1. ZnCl2/a-InGaZnO4, clean amorphous surface, adsorbed without dissociation, 0.86/nm²: ωB97M-V//r2SCAN+rVV10 (remark: not checked against measurements; one small patch, and a learned potential made the glass) adsorption energy E_ads (negative = exothermic) -2.93 eV
2. diamond cubic elemental silicon, F in an interstitial position adjacent to a Zn substitutional, charge 0, spin 1/2, about Cs symmetry, nucleus: Si with 4 Si at 2.35 to 2.36 Å, 3.68 Å from the atom with the most spin: DFT-HSE06 (remark: the isotropic part lacks core polarization) isotropic HFCC of ²⁹Si -23.5 MHz, ²⁹Si dipolar hyperfine coupling T (A∥ = a_iso + 2T) -6.19 MHz
3. Σ7 (41-50)[0001] symmetric tilt grain boundary in hcp Zr: DFT-PBEsol (remark: not checked against measurements; a lower structure may exist; the work of separation may be too high; may not be converged; the cut leaves faces that lie above the crystal's plain ones; may depend on the cell's size; the boundary is a wide layer) work of separation 3.57 J/m²
4. CO2 adsorbed on Si0.5Ge0.5(100) terminated by OH at every dimer Si and H at every dimer Ge, on alternating sides of the row, coverage 0.82 per nm², reacted: 1 of its O on 1 Si, its C on 1 Ge, inserted into a surface bond, and in the surface 1 Ge-Si bond opened: r2SCAN+rVV10 (remark: not checked against measurements; one random arrangement of the alloy; other products may be lower) adsorption energy of the reacted state relative to the gas-phase molecule (negative if exothermic) -0.70 eV
5. substitutional Sn at the Co site 0.1 Å below the Co/Si-terminated CoSi(100) surface, tin relaxes away from the ideal site: rev-vdW-DF2 (remark: this method missed its lab check on pure metals; the clean slab may be magnetic; metastable, as the impurity lies lower away from the site) substitution energy (Sn taken from solid α-Sn, Co returned to ferromagnetic solid Co) 0.23 eV
6. 3C-gallium monophosphide, vanadium substitutional on Ga, charge state 0, 2 unpaired spins, defect concentration 1e20 cm⁻³: r2SCAN + T-matrix and Boltzmann transport (remark: this method missed its lab check; leaves out scattering by the defect's spin or reorientation) mode-averaged phonon scattering rate at 0.5 THz due solely to defect-induced mass disorder 0.00066 ns⁻¹, mode-averaged phonon scattering rate at 1 THz due solely to defect-induced mass disorder 0.012 ns⁻¹, mode-averaged phonon scattering rate at 1.5 THz due solely to defect-induced mass disorder 0.070 ns⁻¹, mode-averaged phonon scattering rate at 2 THz due solely to defect-induced mass disorder 0.30 ns⁻¹, mode-averaged phonon scattering rate at 3 THz due solely to defect-induced mass disorder 4.3 ns⁻¹
7. yttrium-doped wurtzite AlN (8.33% of cation sites), (0001) thin film under +3% biaxial strain, one quasirandom Al44Y4N48 supercell, monodomain state: DFT-PBEsol (remark: not checked against measurements) elastic modulus C11 294 GPa, elastic modulus C12 104 GPa, elastic modulus C13 109 GPa, elastic modulus C33 230 GPa, elastic modulus C44 113 GPa
8. gaseous FeMe, name: methyliron: ωB97M-V//ωB97X-D3(BJ) cation relaxation energy (E_relaxed − E_neutral geometry) -0.01 eV, ΔE_relax (anion, neutral geometry → anion geometry) -0.05 eV